{"compound": "Ge3C", "space_group": "P-4m2", "system": "B substituting for C, 1 in 8", "method": "PBEsol", "substitution energy [eV]": -1.43}
{"compound": "LiOH", "space_group": "P4/nmm, #129", "system": "neutral lithium vacancy defect (Vac_Li), 48-atom supercell", "method": "r2SCAN+D3(BJ)", "average outward movement of the atoms coordinating the defect site [Å]": 0.152, "maximum change in position of a host atom [Å]": 0.376}
{"compound": "Sn3Y", "space_group": "Pm-3m, #221", "method": "LDA", "remark": "doubtful", "near-Fermi-level density of states (DOS, window half-width ≈ 0.2 eV) [states/eV per atom]": 0.476}
{"compound": "rock-salt PbS", "space_group": "Fm-3m", "system": "(001) surface, 8.8 Å film", "method": "PBE", "remark": "doubtful: it includes the strain energy of another functional's geometry", "surface formation energy [J/m²]": 0.27}
{"compound": "ordered Mg0.4Hg0.4Zn0.2Te", "space_group": "Cm, #8", "method": "PET-OMat-S (machine-learned potential)", "K_0 [GPa]": 35}
{"compound": "Fe2SeTe", "space_group": "P-6m2", "method": "LDA", "near-Fermi-level density of states (DOS, window half-width ≈ 0.4 eV) [states/eV per atom]": 1.075, "DOS spin polarization near E_F [%]": -50.01, "largest atomic spin magnetic moment [μB]": 2.463}
{"compound": "Al6CuNi2Pt", "space_group": "P3m1, #156", "system": "(11-20) slab, 8.2 Å thick", "method": "r2SCAN+rVV10", "near-Fermi-level density of states (DOS, window half-width ≈ 0.2 eV) [states/eV per atom]": 0.365}
{"compound": "YLaTe6", "system": "two-dimensional structure", "method": "AM05", "near-Fermi-level density of states (DOS, window half-width ≈ 0.4 eV) [states/eV per atom]": 0.269}